DFT results

Calculations on CoCu₆ (R-3) with PET-OMat-S (machine-learned potential) yield a bulk modulus B of 150 GPa.
With PET-OMat-S (machine-learned potential), we obtain for Ta₈Ge (I4/mmm) (at the lattice parameters of Ta₈In) a bulk modulus B of 152 GPa.
Calculations on GaBr2I (C2/m) (on the lattice of ScBr2I) with HSE06+D3 yield a bulk modulus B of 9 GPa.
Calculations on PuIn₃ (Pm-3m) with LDA (remark: not the ground state) yield a bulk modulus B of 74 GPa.
With optB88-vdW, we obtain for KIrS₂ (R-3m) a bulk modulus B of 78 GPa.
Calculations on RhAu₈ (I4/mmm) with PET-OMat-S (machine-learned potential) yield a bulk modulus B of 145 GPa.
With MACE-MPA-0 (machine-learned potential), we obtain for Ni₅Pt₃ (I-4m2) a bulk modulus B of 218 GPa.
With MACE-MPA-0 (machine-learned potential), we obtain for Cd₄SnO₅ (I4) a bulk modulus B of 104 GPa.